[r²SCAN with semicore states] amorphous In-Zn oxide (In:Zn = 1:1), Zn atom (bonded to 4 O at 1.88 to 2.18 Å), defect-free, quenched sample 6 (remark: such values missed their lab check; a learned potential made the glass): ⁶⁷Zn quadrupolar coupling constant C_Q = 34.9 MHz